Computed values

At the r2SCAN on r2SCAN+rVV10 geometries level, Cl-substituted 2H-MoS2 (P63/mmc, 2.08% of S replaced, N_Cl = 7.7×10²⁰ cm⁻³) (bulk layered crystal, periodic array of neutral dopants, at the undoped r2SCAN+rVV10 lattice, site symmetry m, no spin-orbit coupling) (remark: not checked against measurements; another form is close in energy, and other methods may prefer it) shows a theoretical mean in-gap impurity-band position ⟨EIB⟩ − E_VBM (majority spin) of 0.65 eV, a theoretical E_min − E_VBM for the majority-spin impurity band in the gap of 0.52 eV, a theoretical height of the majority-spin in-gap dopant band top above the VB edge of 0.70 eV, a fractional occupation of the majority-spin impurity band in the band gap of 100 %, a Cl character of the majority-spin in-gap impurity band of 10 % and a proportion of the impurity-induced majority-spin gap states on the chlorine atom's nearest neighbours of 62 %.